We ran harmonic transition-state theory on optB88-vdW//rev-vdW-DF2 on AlCl3* + RhCl3* → AlCl4* + RhCl2* on RhAl(110) (Al/Rh termination) (remark: the same calculation in rev-vdW-DF2 missed its lab check on barriers; close to its periodic image, so may depend on the cell's size; an earlier saddle may be higher; further bonds break past the saddle) and found that its log10 of the site-normalized forward rate constant in s⁻¹ at unit coverages, 200 °C is 12.3, its log10 of the site-normalized forward rate constant in s⁻¹ at unit coverages, 300 °C is 12.2, its log10 of the site-normalized forward rate constant in s⁻¹ at unit coverages, 400 °C is 12.1 and its common logarithm of the rate constant of the back reaction in s⁻¹ per site, at 300 °C and unit coverages is 7.6.